First-principles data

crystal; space group; theory; result
cubic Co2 Mo1; No. 227; PBEsol; "second-order elastic constant C44 148.4 GPa; largest on-site spin moment 0.529 Bohr magnetons"
rhombohedral yttrium orthoaluminate; No. 155; MACE-MPA-0 (machine-learned potential); second-order elastic constant C44 68.88 GPa